Compound & Space group & System & Theory & Remark & Result \\
\hline
SnSeTe & - & two-dimensional crystal, bilayer, parallel stacking, Te over Sn & PBE+D3(BJ) & doubtful & WF 5.38 eV \\
TiVMo & Imma & - & PET-OMAD-S (machine-learned potential) & - & V/N 15.5 A^3/atom \\
platinum palladium silicide (PtPdSi$_2$) & #26 & - & optB86b-vdW & - & computed band-gap energy 0.00 eV \\
Ag2AlGaTe4 & P3m1 & 1 + 1 superlattice & GGA-PBEsol & - & formation enthalpy -0.16 eV/atom \\
MoSTe & - & two-dimensional crystal, two stacked monolayers, same orientation, sulfur over hollow sites & HSEsol & - & computed direct gap E$_g$,dir 0.710 eV \\
CsCl-type CrFe & - & (1+1) SL & SevenNet-0 (machine-learned potential) & - & VRH shear modulus G 62.68 GPa; Young's modulus E in the Hill approximation 173.5 GPa; VRH Poisson's ratio 0.384 \\
copper scandium gallium oxide (Cu$_2$ScGaO$_4$) & #164 & (1+1) SL & LAK & - & m$_e$* 0.51 m_0 \\
Cu$_3$TeSe & #25 & (3+3) SL & PET-OMat-S (machine-learned potential) & - & VRH shear modulus G 21.12 GPa; Young's modulus E in the Hill approximation 57.46 GPa; VRH Poisson's ratio 0.360; polycrystalline longitudinal sound velocity 3.666 km/s; transverse elastic wave velocity in the polycrystal 1.713 km/s; elastic Debye temperature θ$_D$ 217.8 K \\
InAlNSb & #156 & - & GGA-PBEsol & - & formation enthalpy -0.01 eV/atom \\
hafnium titanium tantalum nitride (HfTiTa$_2$N$_4$) & #25 & (2+2) SL & GGA-PBE & - & mass density 12.47 g/cm^3; average distance from each atom to its closest neighbor 2.182 Å; a-axis lattice constant 3.011 Å; b-axis length 5.474 Å; c 10.41 Å; mean bond length at the Hf site for 6-fold coordination 2.237 Å \\
strontium palladium germanide (SrPd$_2$Ge$_2$) & #139 & - & LAK & doubtful: it includes the strain energy of another functional's geometry & formation enthalpy -0.62 eV/atom \\
BiSbSe$_2$Te & - & two-dimensional crystal, 2L, parallel orientation, Se eclipsing Se & r2SCAN+rVV10 & - & conduction band minimum below the vacuum level 4.69 eV \\